Simulation summary

## TiNbC (No. 109), on the lattice of TiVC
r²SCAN+SOC results
density of states within about 0.4 eV of the Fermi level: 0.520 states/eV per atom

## VPd (No. 51)
rev-vdW-DF2 results
remark: without LO-TO splitting
highest zone-center phonon frequency: 238 cm⁻¹

## Si3Al5 (Cmmm)
HSE results
remark: doubtful
density of states within about 0.2 eV of the Fermi level: 0.312 states/eV per atom

## TiAuZnSi (Pmmm)
r²SCAN+SOC results
calculated band gap: 0.00 eV

## W5VN6 (No. 187)
HSE results
volume: 9.8 Å³ per atom

## InGaB2As4 (No. 38)
PET-MAD-S 1.6 (machine-learned potential) results
remark: without LO-TO splitting
highest zone-center phonon frequency: 602 cm⁻¹

## Ru (R-3m)
HSE results
remark: without LO-TO splitting
highest zone-center phonon frequency: 282 cm⁻¹

## Cs2NaLiS2 (P-4m2)
GGA-PBEsol results
static dielectric constant: 11.4

## Ir2CoGa (P4/mmm)
LDA results
remark: not the ground state
net magnetic moment: 0.30 μB per atom

## CaMg2As2O8 (No. 147)
MACE-MPA-0 (machine-learned potential) results
elastic constant C44: 19.50 GPa
Poisson's ratio (Hill average): 0.337
longitudinal speed of sound in a polycrystal: 5.848 km/s
transverse speed of sound in a polycrystal: 2.897 km/s
elastic Debye temperature: 390.3 K

## SrNi2Si2N (I4/mmm), +3% uniaxial strain along [100], other dimensions held
r²SCAN results
density of states within about 0.2 eV of the Fermi level: 0.335 states/eV per atom
energy relative to the unstrained cell: 7.108 meV/atom
uniaxial stress, positive in tension: 5.181 GPa

## Cu5AgO2 (No. 8)
r²SCAN results
formation energy: -0.23 eV per atom